First-principles data

SrCaBi2B2S8 (Cm) by DFT (PBEsol) (remark: doubtful: the cell and its end members may not have kept one structure) -> energy of mixing ΔE_mix (reference states: SrBiBS4 and CaBiBS4, both in space group C2/m) 6.826 meV/atom